## an isolated pair of neutral Ar and Br atoms, lowest electronic state found, classical scattering by the repulsive part of the potential, by centre-of-mass energy
scalar-relativistic Hartree-Fock results
remark: not checked against measurements
diffusion cross-section Q⁽¹⁾ at E = 100 eV: 4.16 Å²
diffusion cross-section Q⁽¹⁾ at E = 300 eV: 2.42 Å²
diffusion cross-section Q⁽¹⁾ at E = 1000 eV: 1.15 Å²
diffusion cross-section Q⁽¹⁾ at E = 3000 eV: 0.552 Å²

## gas-phase reaction BH2Me → BH2 + Me
r2SCAN-D4//PBE0-D3(BJ) results
remark: not checked against measurements
DH_298 (bond dissociation enthalpy): 415.6 kJ/mol

## 4H-silicon carbide, Ti dopant on a Si site paired with a missing C atom, at the h site of C and the k site of Si, spin moment 0 μB in charge state +2 and 1 μB in charge state +1
DD-r2SCAN results
remark: such values missed their lab check
Eem for electron capture at q = +2 (vertical, if radiative): 2.09 eV
vertical photoionization energy for electron emission from charge state +1: 2.98 eV
photon energy of vertical emission on hole capture at charge +1, if radiative: 0.52 eV
vertical photoionization energy for hole emission from charge state +2: 1.41 eV

## theta-aluminum oxide, missing Al atom, lowest-energy configuration for each charge state
DD-r2SCAN results
remark: not checked against measurements
V_rel (q = -1, EF = VBM): -2.7 Å3
V_rel (q = -1, EF = CBM): -9.9 Å3

## SiGe:Ga (F-43m, N_Ga = 8.7×10²⁰ cm⁻³, 3.7% of Si sites), ordered alloy, periodic dopants in charge state q = 0, undoped lattice parameters from r2SCAN, w/o SOC
TASK on r2SCAN geometries results
remark: not checked against measurements
root-mean-square matrix element for hole scattering by dopants, multiplied by the cell volume, at wavevector transfer 0.65 Å⁻¹ and 0.43 eV from the band edge: 46 eV Å³

## HF-induced splitting of Si(OH)3-OSiH3 (SiO2 model cluster) at its Si–O bond under aqueous conditions, no further explicit waters, etchant at 1 mol/L, associative path
ωB97M-V/SMD//B3LYP-D4 results
remark: this method missed its lab check
relative Gibbs energy of the pre-reactive complex (25 °C, separated reactants as zero): 9.0 kJ/mol
ΔG‡(TS1) vs. separated reactants (Si–F formation + H transfer, 25 °C): 96.0 kJ/mol
ΔG of the adduct intermediate with respect to the separate reactants at 25 °C: 4.7 kJ/mol
Gibbs free energy ΔG at 25 °C of the second transition state, in which the Si–O bond breaks and H is transferred, referenced to infinitely separated reactants: 93.5 kJ/mol
Gibbs free energy of the product complex relative to the separated reactants at 25 °C: -5.2 kJ/mol

## the gas-phase reaction SeH(iBu) → SeH + iBu
ωB97M(2)//PBE0-D3(BJ) results
DH_298 (bond dissociation enthalpy): 270.8 kJ/mol

## non-crystalline TiO2, reaction Ti-O + H2O → Ti-OH + H-O of one molecule with one Ti-O bond, for one 1.82 Å Ti–O bond selected for low product energy, attacked Ti coordinated by 5 O, leaving O by 2 Ti, Ti–O–Ti angle 146°
r2SCAN+rVV10 results
remark: this method missed its lab check on reaction energies; a learned potential made the glass; other bonds change too; the search is unsure in glasses with a metal; the attacked bond doesn't fully break
reaction free energy (25 °C, 1 bar of each gas): -0.30 eV
reaction free energy (400 °C, 1 bar of each gas): 0.37 eV
reaction free energy (900 °C, 1 bar of each gas): 1.24 eV